Simulation summary

* a-InGaZnO4 (low density, 5.53 g/cc), O atom (bonded to 3 In; 2.89 Å from the defect) at an O vacancy (charge +2; the missing O was bonded to 3 In and 1 Ga; nearest metals Ga at 2.1 Å, In at 2.3 Å, In at 2.6 Å, In at 2.6 Å and Ga at 3.3 Å): LAK on r²SCAN geometries (remark: such values missed their lab check; a learned potential made the glass; includes a lasting rearrangement of the glass) ¹⁷O QCC (C_Q) 2.55 MHz